Computed values

Mo/Cu(100) surface alloy with 0.25 ML Mo in the top layer by GGA-PBEsol (remark: the added element's arrangement is assumed) → d-band centre of top-layer Cu relative to the Fermi level -2.55 eV, d-band centre of top-layer Mo relative to the Fermi level -0.34 eV
two layers of pseudomorphic Cu on Ir(111) by r2SCAN+rVV10 (remark: the added element's arrangement is assumed) → d-band centre of top-layer Cu relative to the Fermi level -2.38 eV